Compound & Symmetry & Case & Method & Remark & Result \\
\hline
monoclinic gallia & - & vacancy–Sn complex (V$_\text{Ga}$–Sn$_\text{Ga}$) & HSE06 & Sn_Ga–v_Ga can rearrange into a lower defect; the host may rearrange around v_Ga(-2); v_Ga can rearrange into a lower defect & binding energy of the complex (isolated defects minus complex) for E$_{F}$ = E$_{v}$ + E$_{g}$/2 1.50 eV \\
cobalt metaborate & C2/c, no. 15 & - & r²SCAN+U & - & V/N 7.9 Å^3/atom \\
Ni(NO$_{3}$)$_{3}$ & Ima2, no. 46 & neutral vacancy on the N sublattice (V$_\text{N}$), site 4b at 0.25 0.0 0.0, N-rich & r²SCAN+U & - & formation energy of the unrelaxed defect 7.72 eV; change in total magnetic moment 1 Bohr magnetons \\
Ba2Ni2Ga & R-3m & - & r²SCAN+rVV10 & - & E$_{exf}$ 42.0 meV/Å^2; E$_{exf}$ per atom 128 meV per atom; monolayer density of states at the Fermi level 0.53 per eV per atom; monolayer work function 2.80 eV; M$_{tot}$ (monolayer) 0.37 μB per formula unit \\